First-principles data

gamma-TiAl in P4/mmm, No. 123 / r2SCAN / lattice parameter a 2.815 angstrom / unit cell dimension c 4.053 angstrom / D$_{calc}$ 3.871 g cm⁻³ / mean distance to the closest neighbouring atom 2.815 angstrom / shortest nearest-neighbor distance 2.815 angstrom [experiment: TiAl (tetragonal P4/mmm): a = 2.826, c = 4.074 Å (phase in multiphase Dy-doped Ti-Al alloy, XRD Rietveld refinement); TiAl (γ, L1_0, P4/mmm): density 3.837 g/cm³]
PbCdTe$_2$ in R$\bar{3}$m, No. 166, In at the Pb position ($\mathrm{In_{Pb}}$), 1 in 7 / LDA / lattice parameter a 4.338 angstrom / unit cell dimension c 21.20 angstrom / average distance from the impurity site to the 6 nearest atoms 3.084 angstrom / change in average atomic volume -1.062 %
Nb$_2$CN in C2/m, No. 12 / PBE / lattice parameter a 13.72 angstrom / lattice parameter b 3.155 angstrom / unit cell dimension c 6.325 angstrom / D$_{calc}$ 7.921 g cm⁻³ / mean distance to the closest neighbouring atom 2.187 angstrom / lattice angle β of the conventional cell 103.3 °
AsTaO$_4$ in Pnna, No. 52 / PBE / lattice parameter a 5.517 angstrom / lattice parameter b 11.85 angstrom / unit cell dimension c 5.065 angstrom / D$_{calc}$ 6.418 g cm⁻³ / mean distance to the closest neighbouring atom 1.868 angstrom / mean separation ⟨d⟩ between arsenic and its 2 closest neighbors 1.841 angstrom